Relaxed structures from a DFT study of these cases:
- H2 adsorbed on amorphous TiO2 with 4.1 OH per nm², carrying the product of O-H* + Ru(C6H6)(chd) → O-Ru(C6H6)(chd·H)*
- the reaction Ru(C6H6)(chd·H)* + H2 → RuH(C6H6)* + chd·H2 on amorphous TiO2 with 4.1 OH per nm², carrying the product of O-H* + Ru(C6H6)(chd) → O-Ru(C6H6)(chd·H)*
- the reaction Ru(C6H6)(chd·H)* + H2 → RuH(C6H6)(chd·H)* + H* (with that H on an atom that held the fragment) on amorphous TiO2 with 4.1 OH per nm², carrying the product of O-H* + Ru(C6H6)(chd) → O-Ru(C6H6)(chd·H)*

They can include metastable forms and reference structures, such as a clean host or a free molecule. Learned potentials proposed many of the starting structures, and made any amorphous part.

A slab (C12H20O75RuTi36), relaxed in r2SCAN+rVV10 with the first 47 atoms held:
144
Lattice="13 0 0 -6.5 11.2583 0 0 0 30" pbc="T T F"
O 7.145 3.862 6
O -3.152 5.491 6.403
O 4.19 3.112 6.476
O 3.922 0.177 6.751
Ti 8.773 4.061 6.781
O -2.293 8.465 6.923
O 9.6 2.466 7.042
Ti 5.65 3.967 7.07
Ti -2.344 6.75 7.476
Ti 3.905 1.723 7.724
O 5.365 5.664 7.66
Ti -2.189 10.043 7.885
O -0.652 6.258 7.987
Ti 9.406 1.253 8.396
O 8.118 4.448 8.43
O 4.618 8.38 8.356
O 4.009 11.092 8.418
O 5.609 2.754 8.466
O 7.615 0.843 8.588
O 2.293 1.978 8.579
O -0.467 9.516 8.633
O -3.709 9.711 8.83
Ti 5.281 6.845 9.042
O 4.681 0.531 9.054
O -3.212 6.684 9.059
O 7.301 7.459 9.077
O 1.489 4.777 9.332
O 6.505 10.214 9.358
Ti 4.756 9.804 9.48
Ti 6.247 1.338 9.596
Ti 8.244 5.801 9.605
Ti 0.102 5.889 9.558
Ti -5.104 9.102 9.731
O 9.808 2.031 9.946
O 3.756 6.204 9.909
Ti 1.299 1.832 10.098
Ti 0.307 9.35 10.187
O 2.165 9.78 10.227
O -0.526 1.768 10.281
O 6.402 5.481 10.282
O 0.693 7.411 10.531
Ti 2.87 4.807 10.566
O -1.097 5.112 10.661
O 4.293 3.589 10.766
O 5.373 8.192 10.752
O -0.17 11.157 10.923
O 1.778 0.325 10.963
O 6.78 2.57 11.078
Ti 10.988 1.425 11.197
O 8.903 5.04 11.155
O 1.808 3.078 11.345
O -1.397 8.987 11.26
O 4.389 10.723 11.277
Ti 5.807 4.259 11.446
O -4.39 8.755 11.434
Ti -2.453 4.958 11.841
Ti 2.667 10.112 11.96
O 10.705 3.058 12.146
O 1.965 5.511 12.101
O 8.772 0.711 12.162
Ti 1.496 7.29 12.306
Ti -2.827 8.579 12.337
O 4.683 5.584 12.375
Ti 5.062 7.5 12.356
O 3.124 8.127 12.369
O 0.931 9.35 12.423
O -2.45 6.766 12.539
Ti -0.754 10.403 12.626
Ti 2.135 0.096 12.727
Ti 7.457 1.826 12.675
O -2.716 10.637 12.72
O 6.789 6.981 12.999
O 11.914 1.185 13.088
Ti 1.872 3.401 13.214
O 6.337 3.899 13.323
O 6.257 0.733 13.476
O 5.449 8.982 13.452
O 2.15 1.654 13.599
O -5.594 10.339 13.617
O -2.229 4.745 13.798
O 0.463 6.887 13.822
Ti -1.456 3.004 13.878
O 0.259 3.683 13.947
H 0.22 5.955 13.943
O -1.216 9.151 13.915
Ti 5.396 10.802 13.913
Ti 7.313 8.366 13.996
O 3.481 10.487 14.03
O 8.377 2.586 14.128
O -3.795 8.181 14.071
O 3.26 4.023 14.23
Ti 4.787 4.944 14.202
Ti -2.935 6.431 14.449
O 4.407 6.68 14.698
H 7.092 0.336 15
O 8.507 5.599 15.033
H 4.586 0.696 15.07
Ti 7.494 4.133 15.059
O 1.425 8.83 15.347
O 10.786 2.404 15.376
Ti -0.426 8.329 15.363
H -3.439 10.022 15.414
O 7.858 0.317 15.603
O -1.675 6.856 15.578
Ti 2.687 10.014 15.647
O 5.862 4.584 15.705
O 6.737 8.184 15.708
O 5.783 11.106 15.664
Ti 9.067 1.845 15.795
C 4.053 0.6 16.005
H 6.283 10.396 16.096
Ti 5.036 7.583 16.159
C -3.361 10.774 16.19
O 8.168 3.168 16.546
O 3.97 8.977 16.489
O -0.903 9.289 16.686
H 10.815 0.333 16.817
O 9.841 0.353 16.828
H 4.981 2.334 16.907
C 4.287 1.512 17.042
H 5.448 5.641 17.42
C -4.048 10.591 17.395
H -4.716 9.748 17.524
O 5.082 6.518 17.617
H 1.114 9.734 17.551
Ru -1.842 10.681 17.843
C 3.657 1.299 18.295
H -0.887 7.676 18.343
C 2.767 0.202 18.481
C 1.086 9.916 18.629
H 2.068 10.302 18.915
C 0.044 10.965 18.948
H 6.885 0.738 18.966
H 1.466 7.816 18.976
H 3.886 1.951 19.129
C -0.655 8.158 19.295
C 0.81 8.601 19.359
H 2.324 0.033 19.455
C -1.586 9.321 19.557
C -1.042 10.613 19.796
H -2.525 9.079 20.049
H -0.835 7.404 20.068
H 4.975 0.074 20.449
H 1.07 8.747 20.413

A slab (C12H22O75RuTi36), relaxed in r2SCAN+rVV10 with the first 47 atoms held:
146
Lattice="13 0 0 -6.5 11.2583 0 0 0 30" pbc="T T F"
O 7.145 3.862 6
O -3.152 5.491 6.403
O 4.19 3.112 6.476
O 3.922 0.177 6.751
Ti 8.773 4.061 6.781
O -2.293 8.465 6.923
O 9.6 2.466 7.042
Ti 5.65 3.967 7.07
Ti -2.344 6.75 7.476
Ti 3.905 1.723 7.724
O 5.365 5.664 7.66
Ti -2.189 10.043 7.885
O -0.652 6.258 7.987
Ti 9.406 1.253 8.396
O 8.118 4.448 8.43
O 4.618 8.38 8.356
O 4.009 11.092 8.418
O 5.609 2.754 8.466
O 7.615 0.843 8.588
O 2.293 1.978 8.579
O -0.467 9.516 8.633
O -3.709 9.711 8.83
Ti 5.281 6.845 9.042
O 4.681 0.531 9.054
O -3.212 6.684 9.059
O 7.301 7.459 9.077
O 1.489 4.777 9.332
O 6.505 10.214 9.358
Ti 4.756 9.804 9.48
Ti 6.247 1.338 9.596
Ti 8.244 5.801 9.605
Ti 0.102 5.889 9.558
Ti -5.104 9.102 9.731
O 9.808 2.031 9.946
O 3.756 6.204 9.909
Ti 1.299 1.832 10.098
Ti 0.307 9.35 10.187
O 2.165 9.78 10.227
O -0.526 1.768 10.281
O 6.402 5.481 10.282
O 0.693 7.411 10.531
Ti 2.87 4.807 10.566
O -1.097 5.112 10.661
O 4.293 3.589 10.766
O 5.373 8.192 10.752
O -0.17 11.157 10.923
O 1.778 0.325 10.963
O 6.78 2.57 11.077
Ti 10.988 1.424 11.197
O 8.903 5.04 11.155
O 1.808 3.078 11.345
O -1.397 8.987 11.259
O 4.389 10.723 11.276
Ti 5.807 4.259 11.446
O -4.389 8.756 11.434
Ti -2.454 4.957 11.841
Ti 2.666 10.112 11.96
O 10.705 3.058 12.145
O 1.966 5.511 12.101
O 8.772 0.712 12.162
Ti 1.497 7.29 12.305
Ti -2.825 8.579 12.337
O 4.684 5.585 12.376
Ti 5.063 7.501 12.356
O 3.125 8.128 12.369
O 0.931 9.35 12.423
O -2.45 6.765 12.54
Ti -0.754 10.404 12.625
Ti 2.135 0.096 12.728
Ti 7.457 1.827 12.675
O -2.715 10.638 12.719
O 6.79 6.983 12.999
O 11.913 1.184 13.088
Ti 1.871 3.401 13.214
O 6.337 3.896 13.323
O 6.259 0.732 13.477
O 5.448 8.982 13.454
O 2.149 1.654 13.599
O -5.594 10.34 13.617
O -2.232 4.743 13.798
O 0.468 6.89 13.823
Ti -1.457 3.003 13.879
O 0.258 3.683 13.946
H 0.222 5.958 13.946
O -1.217 9.149 13.911
Ti 5.395 10.802 13.914
Ti 7.315 8.368 13.997
O 3.48 10.486 14.031
O 8.377 2.584 14.13
O -3.793 8.181 14.074
O 3.259 4.023 14.23
Ti 4.787 4.942 14.203
Ti -2.935 6.431 14.449
O 4.407 6.679 14.699
H 7.093 0.336 15.001
O 8.505 5.598 15.028
H 4.611 0.73 15.094
Ti 7.494 4.131 15.058
O 10.786 2.402 15.378
Ti -0.428 8.33 15.361
O 1.422 8.833 15.353
H -3.432 10.062 15.396
O 7.857 0.317 15.606
O -1.664 6.848 15.57
Ti 2.687 10.015 15.649
O 5.862 4.583 15.705
O 6.737 8.186 15.708
O 5.78 11.107 15.665
Ti 9.067 1.846 15.798
C 4.068 0.625 16.023
H 6.281 10.398 16.097
Ti 5.036 7.583 16.159
C -3.356 10.803 16.182
O 8.169 3.17 16.547
O 3.968 8.976 16.491
O -0.917 9.287 16.682
H 10.812 0.331 16.824
O 9.838 0.352 16.833
H 5.003 2.335 16.961
C 4.299 1.518 17.077
H 5.453 5.641 17.414
C -4.058 10.609 17.377
H -4.73 9.767 17.488
O 5.095 6.52 17.617
H 8.77 7.16 17.588
H 1.101 9.723 17.563
H -3.537 7.425 17.66
Ru -1.855 10.673 17.849
C 3.654 1.292 18.32
H -0.915 7.653 18.315
C 2.752 0.201 18.479
C 1.064 9.887 18.643
H 2.046 10.264 18.944
H 6.867 0.705 19.008
H 1.434 7.78 18.959
C 0.023 10.933 18.972
H 3.879 1.929 19.167
C -0.688 8.124 19.273
H 2.298 0.021 19.446
C 0.778 8.561 19.351
C -1.618 9.286 19.544
C -1.071 10.572 19.806
H -0.874 7.361 20.036
H -2.561 9.04 20.026
H 1.033 8.69 20.408
H 4.944 0.025 20.466

A slab (C12H20O75RuTi36), relaxed in r2SCAN+rVV10 with the first 47 atoms held:
144
Lattice="13 0 0 -6.5 11.2583 0 0 0 30" pbc="T T F"
O 7.145 3.862 6
O -3.152 5.491 6.403
O 4.19 3.112 6.476
O 3.922 0.177 6.751
Ti 8.773 4.061 6.781
O -2.293 8.465 6.923
O 9.6 2.466 7.042
Ti 5.65 3.967 7.07
Ti -2.344 6.75 7.476
Ti 3.905 1.723 7.724
O 5.365 5.664 7.66
Ti -2.189 10.043 7.885
O -0.652 6.258 7.987
Ti 9.406 1.253 8.396
O 8.118 4.448 8.43
O 4.618 8.38 8.356
O 4.009 11.092 8.418
O 5.609 2.754 8.466
O 7.615 0.843 8.588
O 2.293 1.978 8.579
O -0.467 9.516 8.633
O -3.709 9.711 8.83
Ti 5.281 6.845 9.042
O 4.681 0.531 9.054
O -3.212 6.684 9.059
O 7.301 7.459 9.077
O 1.489 4.777 9.332
O 6.505 10.214 9.358
Ti 4.756 9.804 9.48
Ti 6.247 1.338 9.596
Ti 8.244 5.801 9.605
Ti 0.102 5.889 9.558
Ti -5.104 9.102 9.731
O 9.808 2.031 9.946
O 3.756 6.204 9.909
Ti 1.299 1.832 10.098
Ti 0.307 9.35 10.187
O 2.165 9.78 10.227
O -0.526 1.768 10.281
O 6.402 5.481 10.282
O 0.693 7.411 10.531
Ti 2.87 4.807 10.566
O -1.097 5.112 10.661
O 4.293 3.589 10.766
O 5.373 8.192 10.752
O -0.17 11.157 10.923
O 1.778 0.325 10.963
O 6.781 2.569 11.081
Ti 10.987 1.417 11.194
O 8.896 5.026 11.151
O 1.807 3.083 11.337
O -1.394 8.988 11.251
O 4.389 10.719 11.278
Ti 5.808 4.258 11.445
O -4.383 8.784 11.44
Ti -2.459 4.947 11.83
Ti 2.663 10.113 11.96
O 10.718 3.051 12.135
O 1.968 5.505 12.107
O 8.778 0.719 12.164
Ti 1.504 7.293 12.309
Ti -2.811 8.586 12.34
O 4.697 5.59 12.38
Ti 5.073 7.507 12.361
O 3.131 8.131 12.371
O 0.939 9.355 12.431
O -2.46 6.761 12.519
Ti -0.75 10.411 12.632
Ti 2.135 0.08 12.72
Ti 7.465 1.835 12.68
O -2.703 10.655 12.71
O 6.799 7.008 13.008
O 11.893 1.172 13.104
Ti 1.865 3.411 13.202
O 6.343 3.896 13.325
O 6.273 0.734 13.489
O 5.442 8.992 13.464
O 2.143 1.655 13.565
O -5.597 10.353 13.645
O -2.267 4.725 13.785
Ti -1.462 3.001 13.877
O 0.25 3.676 13.945
O 0.528 6.941 13.858
O -1.223 9.124 13.874
Ti 5.366 10.796 13.938
H 0.28 6.016 14.015
Ti 7.324 8.389 14.019
O 8.392 2.597 14.135
O -3.792 8.18 14.075
O 3.445 10.472 14.054
O 3.259 4.016 14.22
Ti 4.787 4.938 14.203
Ti -2.95 6.428 14.416
O 4.402 6.676 14.698
H 7.118 0.38 14.957
O 8.501 5.615 15.048
H 4.284 0.945 15.143
Ti 7.495 4.143 15.064
O 10.807 2.396 15.393
Ti -0.53 8.378 15.422
O -1.65 6.811 15.511
O 7.846 0.363 15.61
O 1.3 8.918 15.557
H 1.883 0.586 15.729
O 5.868 4.602 15.703
O 6.724 8.198 15.724
Ti 2.654 10.031 15.687
O 5.77 11.072 15.698
Ti 9.08 1.866 15.802
H 6.184 10.291 16.102
C 3.967 0.925 16.178
Ti 5.024 7.577 16.16
C 2.63 0.706 16.502
O 3.949 8.972 16.478
O 8.189 3.191 16.553
O -1.285 9.279 16.646
O 9.808 0.343 16.859
H 10.781 0.303 16.872
H 5.994 1 16.973
C 4.941 0.976 17.224
H -2.666 6.1 17.34
H 5.424 5.636 17.445
H -3.797 8.861 17.517
O 5.097 6.532 17.628
Ru -2.631 10.417 17.654
C 2.251 0.578 17.874
H 1.224 0.336 18.121
H 8.153 6.801 18.064
C -2.78 6.243 18.417
C 4.56 0.963 18.588
C -4.017 7.082 18.716
C -3.789 8.602 18.657
H -2.924 5.239 18.828
C 3.189 0.769 18.915
H -0.652 6.195 19.022
C -1.522 6.841 18.958
H -4.665 9.112 19.058
C -2.515 9.085 19.28
H 5.313 1.027 19.363
C -1.421 8.116 19.354
H 8.662 6.891 19.745
H -0.477 8.477 19.753
H 2.878 0.675 19.948
H -2.637 9.67 20.191

A slab (C6H12O75RuTi36), relaxed in r2SCAN+rVV10 with the first 47 atoms held:
130
Lattice="13 0 0 -6.5 11.2583 0 0 0 30" pbc="T T F"
O 7.145 3.862 6
O -3.152 5.491 6.403
O 4.19 3.112 6.476
O 3.922 0.177 6.751
Ti 8.773 4.061 6.781
O -2.293 8.465 6.923
O 9.6 2.466 7.042
Ti 5.65 3.967 7.07
Ti -2.344 6.75 7.476
Ti 3.905 1.723 7.724
O 5.365 5.664 7.66
Ti -2.189 10.043 7.885
O -0.652 6.258 7.987
Ti 9.406 1.253 8.396
O 8.118 4.448 8.43
O 4.618 8.38 8.356
O 4.009 11.092 8.418
O 5.609 2.754 8.466
O 7.615 0.843 8.588
O 2.293 1.978 8.579
O -0.467 9.516 8.633
O -3.709 9.711 8.83
Ti 5.281 6.845 9.042
O 4.681 0.531 9.054
O -3.212 6.684 9.059
O 7.301 7.459 9.077
O 1.489 4.777 9.332
O 6.505 10.214 9.358
Ti 4.756 9.804 9.48
Ti 6.247 1.338 9.596
Ti 8.244 5.801 9.605
Ti 0.102 5.889 9.558
Ti -5.104 9.102 9.731
O 9.808 2.031 9.946
O 3.756 6.204 9.909
Ti 1.299 1.832 10.098
Ti 0.307 9.35 10.187
O 2.165 9.78 10.227
O -0.526 1.768 10.281
O 6.402 5.481 10.282
O 0.693 7.411 10.531
Ti 2.87 4.807 10.566
O -1.097 5.112 10.661
O 4.293 3.589 10.766
O 5.373 8.192 10.752
O -0.17 11.157 10.923
O 1.778 0.325 10.963
O 6.779 2.566 11.079
Ti 10.989 1.423 11.198
O 8.904 5.037 11.154
O -1.403 8.991 11.226
O 1.806 3.084 11.337
O 4.383 10.726 11.275
Ti 5.808 4.259 11.444
O -4.385 8.774 11.434
Ti -2.452 4.954 11.84
Ti 2.663 10.111 11.96
O 10.71 3.057 12.148
O 1.962 5.506 12.108
O 8.764 0.715 12.165
Ti 1.495 7.291 12.31
Ti -2.809 8.574 12.326
O 4.688 5.587 12.371
Ti 5.067 7.508 12.362
O 3.12 8.132 12.371
O 0.928 9.36 12.424
O -2.44 6.759 12.53
Ti -0.761 10.43 12.606
Ti 2.137 0.081 12.728
Ti 7.457 1.832 12.681
O -2.701 10.645 12.713
O 6.785 6.999 13.007
O 11.896 1.176 13.102
Ti 1.867 3.415 13.2
O 6.341 3.896 13.319
O 6.253 0.735 13.485
O 5.439 8.996 13.455
O 2.157 1.658 13.571
O -5.601 10.351 13.633
O -2.226 4.745 13.803
O -1.227 9.08 13.826
Ti -1.46 3.004 13.885
O 0.501 6.923 13.851
Ti 5.377 10.799 13.937
O 0.261 3.664 13.958
H 0.268 5.995 14.01
Ti 7.32 8.38 14.016
O 3.45 10.483 14.049
O 8.387 2.594 14.128
O -3.798 8.161 14.052
O 3.26 4.017 14.221
Ti 4.783 4.953 14.196
Ti -2.934 6.441 14.444
O 4.385 6.684 14.681
H 7.072 0.371 15.01
Ti 7.494 4.146 15.049
O 8.514 5.605 15.024
H 4.074 1.76 15.248
O 10.794 2.398 15.39
Ti -0.53 8.404 15.361
O 1.302 8.9 15.487
O 7.832 0.355 15.622
O -1.667 6.876 15.577
O 5.866 4.607 15.691
O 6.706 8.165 15.704
Ti 2.647 10.03 15.667
O 5.789 11.092 15.691
Ti 9.068 1.859 15.797
H 1.762 1.211 15.969
H 6.297 10.373 16.101
Ti 5.006 7.578 16.156
C 3.899 1.489 16.282
H -3.686 9.722 16.379
O 8.163 3.179 16.542
O 3.929 8.975 16.467
O -1.206 9.462 16.564
C 2.568 1.179 16.69
O 9.812 0.338 16.838
H 10.784 0.296 16.852
H 5.96 1.87 16.925
Ru -2.611 10.756 16.983
C 4.974 1.545 17.232
H 5.401 5.639 17.461
O 5.028 6.52 17.612
C 2.362 0.664 17.981
H 1.391 0.29 18.278
C 4.773 1.025 18.497
C 3.493 0.459 18.821
H 5.601 0.924 19.188
H -3.136 11.19 19.758

A slab (C12H22O75RuTi36), relaxed in r2SCAN+rVV10 with the first 47 atoms held:
146
Lattice="13 0 0 -6.5 11.2583 0 0 0 30" pbc="T T F"
O 7.145 3.862 6
O -3.152 5.491 6.403
O 4.19 3.112 6.476
O 3.922 0.177 6.751
Ti 8.773 4.061 6.781
O -2.293 8.465 6.923
O 9.6 2.466 7.042
Ti 5.65 3.967 7.07
Ti -2.344 6.75 7.476
Ti 3.905 1.723 7.724
O 5.365 5.664 7.66
Ti -2.189 10.043 7.885
O -0.652 6.258 7.987
Ti 9.406 1.253 8.396
O 8.118 4.448 8.43
O 4.618 8.38 8.356
O 4.009 11.092 8.418
O 5.609 2.754 8.466
O 7.615 0.843 8.588
O 2.293 1.978 8.579
O -0.467 9.516 8.633
O -3.709 9.711 8.83
Ti 5.281 6.845 9.042
O 4.681 0.531 9.054
O -3.212 6.684 9.059
O 7.301 7.459 9.077
O 1.489 4.777 9.332
O 6.505 10.214 9.358
Ti 4.756 9.804 9.48
Ti 6.247 1.338 9.596
Ti 8.244 5.801 9.605
Ti 0.102 5.889 9.558
Ti -5.104 9.102 9.731
O 9.808 2.031 9.946
O 3.756 6.204 9.909
Ti 1.299 1.832 10.098
Ti 0.307 9.35 10.187
O 2.165 9.78 10.227
O -0.526 1.768 10.281
O 6.402 5.481 10.282
O 0.693 7.411 10.531
Ti 2.87 4.807 10.566
O -1.097 5.112 10.661
O 4.293 3.589 10.766
O 5.373 8.192 10.752
O -0.17 11.157 10.923
O 1.778 0.325 10.963
O 6.779 2.57 11.077
Ti 10.988 1.424 11.197
O 8.903 5.04 11.155
O 1.809 3.078 11.345
O -1.397 8.987 11.259
O 4.389 10.723 11.276
Ti 5.807 4.26 11.447
O -4.39 8.755 11.434
Ti -2.453 4.957 11.84
Ti 2.666 10.113 11.96
O 10.705 3.058 12.146
O 1.966 5.511 12.101
O 8.77 0.711 12.162
Ti 1.496 7.289 12.305
Ti -2.826 8.578 12.336
O 4.683 5.584 12.376
Ti 5.062 7.501 12.356
O 3.124 8.127 12.369
O 0.931 9.35 12.423
O -2.45 6.766 12.538
Ti -0.754 10.404 12.626
Ti 2.134 0.094 12.727
Ti 7.455 1.826 12.675
O -2.716 10.636 12.721
O 6.788 6.98 12.999
O 11.914 1.184 13.087
Ti 1.873 3.4 13.215
O 6.338 3.898 13.323
O 6.256 0.733 13.477
O 5.449 8.981 13.453
O 2.15 1.652 13.599
O -5.594 10.338 13.619
O -2.227 4.745 13.797
O 0.464 6.886 13.822
Ti -1.455 3.004 13.878
O 0.26 3.682 13.947
H 0.22 5.953 13.942
O -1.216 9.149 13.913
Ti 5.397 10.802 13.913
Ti 7.313 8.365 13.997
O 3.482 10.488 14.028
O 8.377 2.585 14.128
O -3.795 8.18 14.071
O 3.261 4.021 14.231
Ti 4.787 4.944 14.204
Ti -2.934 6.432 14.448
O 4.404 6.679 14.7
H 7.091 0.335 15
O 8.509 5.599 15.032
H 4.577 0.706 15.09
Ti 7.494 4.134 15.055
O 1.428 8.829 15.344
O 10.785 2.405 15.376
Ti -0.424 8.327 15.36
H -3.435 10.017 15.413
O 7.858 0.316 15.602
O -1.674 6.855 15.577
Ti 2.688 10.014 15.645
O 5.866 4.589 15.704
O 6.739 8.179 15.708
O 5.782 11.111 15.664
Ti 9.066 1.845 15.794
C 4.042 0.597 16.024
H 6.29 10.409 16.099
Ti 5.037 7.581 16.162
C -3.363 10.763 16.196
O 8.165 3.168 16.546
O 3.973 8.979 16.485
O -0.899 9.287 16.683
H 10.815 0.334 16.814
O 9.842 0.354 16.827
H 4.955 2.328 16.947
C 4.267 1.499 17.071
C -4.05 10.56 17.398
H 5.452 5.656 17.479
H -4.711 9.71 17.517
H 1.115 9.742 17.547
O 5.077 6.537 17.633
Ru -1.846 10.663 17.851
C 3.636 1.269 18.32
H -0.872 7.661 18.328
C 2.756 0.162 18.494
H 6.573 3.717 18.496
C 1.089 9.913 18.626
H 2.069 10.303 18.915
H 6.874 0.728 18.982
H 6.139 3.98 19.042
H 1.483 7.813 18.952
C 0.04 10.952 18.956
H 3.861 1.912 19.162
C -0.639 8.138 19.282
C 0.822 8.59 19.345
H -4.187 11.238 19.466
C -1.578 9.293 19.555
C -1.042 10.586 19.803
H -2.514 9.041 20.047
H -0.812 7.378 20.051
H 1.086 8.728 20.4
H 4.972 0.039 20.462

A slab (C12H22O75RuTi36), relaxed in r2SCAN+rVV10 with the first 47 atoms held:
146
Lattice="13 0 0 -6.5 11.2583 0 0 0 30" pbc="T T F"
O 7.145 3.862 6
O -3.152 5.491 6.403
O 4.19 3.112 6.476
O 3.922 0.177 6.751
Ti 8.773 4.061 6.781
O -2.293 8.465 6.923
O 9.6 2.466 7.042
Ti 5.65 3.967 7.07
Ti -2.344 6.75 7.476
Ti 3.905 1.723 7.724
O 5.365 5.664 7.66
Ti -2.189 10.043 7.885
O -0.652 6.258 7.987
Ti 9.406 1.253 8.396
O 8.118 4.448 8.43
O 4.618 8.38 8.356
O 4.009 11.092 8.418
O 5.609 2.754 8.466
O 7.615 0.843 8.588
O 2.293 1.978 8.579
O -0.467 9.516 8.633
O -3.709 9.711 8.83
Ti 5.281 6.845 9.042
O 4.681 0.531 9.054
O -3.212 6.684 9.059
O 7.301 7.459 9.077
O 1.489 4.777 9.332
O 6.505 10.214 9.358
Ti 4.756 9.804 9.48
Ti 6.247 1.338 9.596
Ti 8.244 5.801 9.605
Ti 0.102 5.889 9.558
Ti -5.104 9.102 9.731
O 9.808 2.031 9.946
O 3.756 6.204 9.909
Ti 1.299 1.832 10.098
Ti 0.307 9.35 10.187
O 2.165 9.78 10.227
O -0.526 1.768 10.281
O 6.402 5.481 10.282
O 0.693 7.411 10.531
Ti 2.87 4.807 10.566
O -1.097 5.112 10.661
O 4.293 3.589 10.766
O 5.373 8.192 10.752
O -0.17 11.157 10.923
O 1.778 0.325 10.963
O 6.782 2.573 11.079
Ti 10.987 1.417 11.193
O 8.893 5.033 11.155
O 1.807 3.084 11.337
O -1.381 8.979 11.269
O 4.394 10.715 11.283
Ti 5.807 4.259 11.446
O -4.38 8.746 11.426
Ti -2.461 4.948 11.829
Ti 2.66 10.118 11.962
O 10.713 3.052 12.128
O 1.959 5.508 12.105
O 8.782 0.723 12.159
Ti 1.503 7.296 12.306
Ti -2.821 8.58 12.33
O 4.687 5.585 12.38
Ti 5.068 7.498 12.356
O 3.128 8.124 12.362
O 0.939 9.354 12.436
O -2.438 6.76 12.525
Ti -0.755 10.418 12.636
Ti 2.141 0.097 12.728
Ti 7.469 1.841 12.677
O -2.707 10.637 12.689
O 6.8 6.99 12.997
O 11.891 1.181 13.093
Ti 1.854 3.422 13.204
O 6.341 3.902 13.326
O 6.274 0.744 13.473
O 5.436 8.967 13.472
O 2.123 1.669 13.575
O -5.612 10.337 13.584
O -2.293 4.716 13.781
Ti -1.469 2.999 13.872
O 0.234 3.698 13.936
O 0.524 6.935 13.869
O -1.205 9.173 13.936
Ti 5.379 10.79 13.903
H 0.26 6.009 13.995
Ti 7.325 8.375 13.998
O 3.455 10.465 14.026
O 8.388 2.604 14.136
O -3.784 8.18 14.062
O 3.246 4.026 14.224
Ti 4.781 4.937 14.206
Ti -2.945 6.424 14.415
O 4.394 6.672 14.702
H 7.107 0.383 14.975
Ti 7.492 4.152 15.062
O 8.503 5.624 15.065
O 10.797 2.405 15.391
Ti -0.468 8.333 15.399
H -2.734 10.247 15.429
H 2.424 0.119 15.503
H 4.756 1.201 15.543
O -1.628 6.775 15.499
O 1.348 8.899 15.529
O 7.867 0.354 15.587
O 5.87 4.616 15.705
O 6.743 8.181 15.707
Ti 2.682 10.037 15.665
O 5.772 11.095 15.651
Ti 9.072 1.871 15.803
Ti 5.04 7.584 16.149
H 6.24 10.367 16.088
C -3.229 10.976 16.07
C 4.202 0.878 16.43
O 3.979 8.987 16.467
O 8.191 3.206 16.554
H 3.579 1.727 16.734
O 9.821 0.347 16.846
O -1.164 9.075 16.775
H 10.793 0.319 16.858
H -4.796 9.879 17.195
H -0.506 11.204 17.236
C -3.81 10.326 17.302
H 5.445 5.673 17.495
C 5.161 0.559 17.58
H 9.075 6.42 17.603
O 5.111 6.571 17.645
H -1.467 6.185 17.723
H 5.598 1.492 17.954
C -3.362 6.919 18.382
Ru -2.431 8.997 18.394
C -1.975 6.762 18.483
H 6.908 4.06 18.587
C -3.454 10.838 18.577
C -2.074 11.15 18.723
H 6.551 4.417 19.135
H 7.94 8.023 19.18
C -3.999 7.826 19.278
H -4.14 10.831 19.418
H -0.128 7.344 19.48
C -1.205 7.44 19.473
H 4.778 0.122 19.725
C -3.259 8.434 20.33
C -1.855 8.263 20.412
H -3.758 9.107 21.017
H -1.286 8.786 21.17
